{"compound": "hydrogenated amorphous SiCN with 39 atomic percent hydrogen (simulated as Si36N22C28H54)", "system": "reaction Si-H + CH3OH → Si-OCH3 + H2 of one molecule with one Si-H bond, attack at Si with 1 H, 2 N and 1 C nearest neighbors, breaking a typical 1.49 Å bond to H, itself attached to 1 Si", "method": "transition-state theory on r²SCAN+rVV10", "remark": "not checked against measurements; the glass is a bond-switching model; no tunnelling or back reaction", "log₁₀ A (pre-exponential factor A in s⁻¹, with zero-point correction, 900 °C)": 13.1}
{"compound": "methyl-terminated OSG (SiCOH) with Me/Si ≈ 0.67 (Si27C18O45H54 cell)", "system": "reaction Si-CH3 + H2O → Si-OH + CH4 of one molecule with one Si-CH3 bond, representative scissile bond of 1.84 Å, attacked Si center bearing 3 O and 1 C, departing C bearing 3 H and 1 Si, angled 110°, 111° and 111° from that bond", "method": "transition-state theory on r²SCAN+rVV10", "remark": "not checked against measurements; the glass is a bond-switching model; no tunnelling or back reaction", "log₁₀ A (pre-exponential factor A in s⁻¹, with zero-point correction, 25 °C)": 12.6, "log10 of the rate constant in s⁻¹ from the pre-reaction complex at 400 °C": -4.2, "log10 per-bond rate (s⁻¹, equilibrated with 1 bar of gas, 400 °C)": -7.9, "log₁₀ A (pre-exponential factor A in s⁻¹, with zero-point correction, 400 °C)": 11.4, "log10 of the rate constant in s⁻¹ from the pre-reaction complex at 900 °C": 2.0, "log10 per-bond rate (s⁻¹, equilibrated with 1 bar of gas, 900 °C)": -2.5}